DFT results

According to HSE06 on r2SCAN geometries, an In atom (neighbours O at 2.02, 2.11, 2.13, 2.15 and 2.18 Å; nearest metal In at 3.10 Å; 4.56 Å from the defect) at interstitial H (charge 0; as H on metal; nearest metals Zn at 1.7 Å, Zn at 2.3 Å, Zn at 2.9 Å, Ga at 3.1 Å and In at 3.4 Å) in low-density a-InGaZnO4 model with ρ = 5.24 g·cm⁻³ (remark: a learned potential made the glass; this method's Ga and In couplings were 30 to 70% too small in two measured radicals; the isotropic part lacks core polarization; this form is never the stable one in HSE06) has an isotropic hyperfine parameter a for In-115 of 12.8 MHz, a principal value of A(¹¹⁵In) with the smallest magnitude of 7.8 MHz, a ¹¹⁵In hyperfine interaction along the principal axis of second-strongest coupling of 8.5 MHz and a ¹¹⁵In HFCC (largest-magnitude principal component) of 22.0 MHz.
At the r2SCAN molecular dynamics level, the N primary knock-on atom (PKA) in trisilicon tetranitride (β-Si3N4 type, PKA site: off 3-fold axes, CN = 3 (Si), cell: 182 atoms, 0 K, recoil angle to [10-10] ≈ 3°, to a PKA→neighbor bond vector = 74°, impact parameter b = 0.2 Å for N at 4.2 Å along the recoil direction, E_PKA = 20.6 eV, one trajectory) shows a potential energy relative to the perfect crystal at 2.69 fs of 1.41 eV, a potential energy relative to the perfect crystal at 3.39 fs of 2.07 eV, a potential energy relative to the perfect crystal at 5.54 fs of 4.53 eV, a potential energy relative to the perfect crystal at 7.9 fs of 7.74 eV, a potential energy relative to the perfect crystal at 11.64 fs of 12.16 eV and a potential energy relative to the perfect crystal at 17.71 fs of 14.62 eV.
At the r2SCAN+rVV10 level, zinc blende AlN doped with 16.7% Sc on the cation sites (σ = 0, single SQS configuration, Al40Sc8N48) shows a lattice parameter a of 4.448 Å.
At the r2SCAN ΔSCF on r2SCAN+rVV10 geometries level, a C atom (bonded to 2 O and C, and to Si of the surface) of intact adsorbed EtCOOH on Si(100)-p(2×2) (clean, buckled dimers) (adsorbed at an areal density of 0.85/nm²) shows a C 1s core-level binding energy (CLBE, from the surface's pre-adsorption vacuum level, aligned to one measured peak) of 291.61 eV.
According to rev-vdW-DF2//r2SCAN+rVV10, NiCp2 adsorbed on α-cristobalite SiO2(101) with 4.9 single silanols per nm² (coverage 0.61 per nm², intact) (remark: the same calculation in r2SCAN+rVV10 missed its lab check) has an electronic adsorption energy ΔE_ads, exothermic negative of -0.56 eV.
According to rev-vdW-DF2, the reaction Ru(cyclo[C(CHCH3)CHCHCHCH])(EtCp)* → Ru(EtCp)* + cyclo[C(CHCH3)CHCHCHCH]* on Ru(0001) (remark: this method missed its lab check) has a forward barrier Ea,fwd, referenced to the adsorbed reactant of 0.10 eV.
At the rev-vdW-DF2 level, loss of one N atom from adsorbed CH3C(CH2)(CH3)N to the surface, forming CH3C(CH2)CH3* and N*, on Si-terminated Mo5Si3(110) (remark: not checked against measurements) shows a reaction energy at infinite separation of the adsorbed species of -0.22 eV.
At the r2SCAN+rVV10 level, SiF4 adsorbed on OH-terminated amorphous HfO2 (6.7 OH nm⁻²) (adsorbed without dissociation, 0.84/nm²) (remark: not checked against measurements; one small patch, and a learned potential made the glass) shows an electronic adsorption energy ΔE_ads, exothermic negative of -1.64 eV.
According to r2SCAN on r2SCAN+rVV10 geometries, a surface Zr atom (bonded to 6 O, and to F of the adsorbate; 1.4 Å below the adsorbate-free surface's top heavy atom) beside intact adsorbed hexafluoroacetylacetone (enol) on clean m-ZrO2(-111) (adsorbed at an areal density of 0.75/nm²) (remark: at best metastable, as a reacted form is lower) has a Bader atomic charge q(Zr) in the electronic ground state of 2.65 e and a Q_Bader of Zr (final state, incl. core-hole charge) of 2.69 e.
According to optB88-vdW//rev-vdW-DF2, *CH3C(CH2)N → *CH3C(CH)N + *H over Mo(110) (remark: not checked against measurements) has a reaction energy at infinite separation of the adsorbed species of -0.41 eV.
According to DFT-PBEsol, La2CCl (R-3m, No. 166) (relaxed using the r2SCAN functional) has a ρ₀λ product along a (constant mean free path approximation) of 15.9 ×10⁻¹⁶ Ω m², a c-axis ρ₀λ figure of merit in the constant-mean-free-path approximation of 73.2 ×10⁻¹⁶ Ω m² and a ρ0λ from the directionally averaged conductivity in the constant-mean-free-path approximation of 21.6 ×10⁻¹⁶ Ω m².
According to ωB97M-V//PBE0-D3(BJ), the gas-phase reaction Mo(NEt2)4 → MoH(NEt2)3 + EtN=CHMe (remark: not checked against measurements; a ground state's spin is unsure) has a ΔH_rxn at 298 K of 149.2 kJ mol⁻¹, a reaction Gibbs free energy at 298 K and 1 bar of 78 kJ mol⁻¹, a reaction Gibbs free energy at 500 K and 1 bar of 27 kJ mol⁻¹ and a reaction Gibbs free energy at 700 K and 1 bar of -24 kJ mol⁻¹.
At the r2SCAN-D4//ωB97X-D3(BJ) level, the reactant complex of the gas-phase abstraction Ir(acac)(CO)2 + NH2 → Ir(CH3C(O)CHC(CH2)O)(CO)2 + NH3 (doublet; acac: acetylacetonate) (remark: not checked against measurements) shows an enthalpy minus the summed enthalpies of the isolated reactants, all at 298 K of -12.0 kJ mol⁻¹.
According to optB88-vdW//rev-vdW-DF2, the decomposition of Hf(N(CH3)2)2* to Hf(N(CH3)2)* and N(CH3)2* on the Hf/N-terminated (100) surface of HfN (remark: the same calculation in rev-vdW-DF2 missed its lab check; the program warned about an electronic state) has a forward barrier Ea,fwd, referenced to the adsorbed reactant of 1.49 eV.